DFT results

* Al(IO3)3 [P63]: r²SCAN with spin–orbit coupling spin-splitting energy ΔE (VB) 12 meV, CB spin splitting 11 meV, conduction-band spin-splitting coefficient α 0.22 eV Å
* orthorhombic Pb2Sb2S5 [Pnma], Sb-121 Moessbauer spectrometry: r²SCAN+rVV10 ⟨δ⟩ relative to InSb -5.46 mm/s
* NiC4N6 [P42/mnm]: r²SCAN shifted to the HSE06 gap photon energy hν at the 1 per micron onset of direct absorption 5.07 eV, calculated offset of the absorption onset above the band gap 0.73 eV, photon energy hν at the 10 per micron onset of direct absorption 5.37 eV, optical absorption coefficient for vertical transitions at a wavelength of 589 nm 0.00 per μm, theoretical maximum power conversion efficiency of a 0.5 μm thick solar cell from direct absorption 0.0 %
* LiGaNpCl6 [P42nm]: r²SCAN+U Np magnetic moment 2.89 μB
* rhombohedral HgMn4Br8 [R-3m]: r²SCAN+U+rVV10 absolute value of the spin moment μS at the Mn site (SOC included) 4.57 μB, net μ_spin (SOC) 20.00 μB per formula unit
* tetragonal Ba2CaPd4In3 [P-4m2]: r²SCAN ρλ figure of merit along the worst transport axis 21.8 ×10⁻¹⁶ Ω m²
* monoclinic SrPdZrS3 [P2_1/m]: r²SCAN Im ε_inter at ħω = 0.5 eV 8.8, Im ε_inter at ħω = 0.75 eV 2.0, Im ε_inter at ħω = 1 eV 2.8, Im ε_inter at ħω = 1.25 eV 2.0, Im ε_inter at ħω = 1.5 eV 1.7, Im ε_inter at ħω = 2 eV 2.8
* tetragonal Ca2Au3InGe4 [P-4m2]: r²SCAN average imaginary part of the interband relative permittivity (800–2500 nm) 26
* trigonal U2PH2S [P-3m1]: r²SCAN Im ε_inter at ħω = 3 eV 9.2, Im ε_inter at ħω = 5 eV 7.3
* hexagonal Ca6CrN5 [P6_3/mcm]: r²SCAN shear modulus G 33.1 GPa, tensile modulus 87.5 GPa, negative ratio of transverse to axial strain 0.32, ρ 2.93 g/cc, hydrostatic bulk modulus 82.5 GPa, elastic anisotropy index Aᵁ 0.61
* tetragonal Ba2MgAg4Ge3 [P-4m2]: r²SCAN Im ε_inter at ħω = 3 eV 9.2, Im ε_inter at ħω = 5 eV 5.7
* CoMn2SiO4 [Cm]: r²SCAN+U C11 133 GPa, C12 89.5 GPa, C13 90.5 GPa, C22 194 GPa, C23 91.6 GPa, C33 108 GPa
* NbAlB4 [P6/mmm]: r²SCAN plasma frequency ωp 4.72 eV, √⟨v_F²⟩ 8.14 ×10⁵ m/s, ρλ 18.5 ×10⁻¹⁶ Ω m², minimum plasma energy ħω_p 4.05 eV, highest plasma frequency ωp in any direction 5.03 eV, resistivity–mean free path product along the best axis 16.4 ×10⁻¹⁶ Ω m²
* cubic Cs2HgSiCl6 [Fm-3m]: r²SCAN+rVV10 shifted to the HSE06 gap photon energy hν at the 10 per micron onset of direct absorption 3.22 eV, optical absorption coefficient for vertical transitions at a wavelength of 589 nm 0.00 per μm, theoretical maximum power conversion efficiency of a 0.5 μm thick solar cell from direct absorption 2.2 %
* NaCrGeS3 [P21/m]: r²SCAN+rVV10 total magnetic moment per atom 0.0 μB/atom
* orthorhombic MnPt5Cu4 [Pmma]: r²SCAN Mn 3d orbital occupancy per atom 5.5, Mn 3d-band center vs. EF (occupied states) -2.99 eV, Pt 5d orbital occupancy per atom 9.2, Pt 5d-band center vs. EF (occupied states) -3.11 eV, Cu 3d orbital occupancy per atom 9.7, Cu 3d-band center vs. EF (occupied states) -2.32 eV